First-principles data

According to DFT-r2SCAN, CuAu₃Ag₂In₄Sn₂ (space group Pmm2, No. 25) has a ρ of 9.676 g/cm3, a nearest-neighbor distance averaged over all atoms of 2.736 angstrom, a cell length a of 4.576 angstrom, a b-axis length of 9.294 angstrom and a unit-cell parameter c of 6.322 angstrom. At the DFT-PBEsol level, LuSnO (space group P4/nmm, No. 129) shows a ρ of 9.161 g/cm3, a nearest-neighbor distance averaged over all atoms of 2.465 angstrom, a cell length a of 3.863 angstrom, a unit-cell parameter c of 7.525 angstrom and a mean bond length between the Lu site and its 4 nearest neighbours of 2.188 angstrom.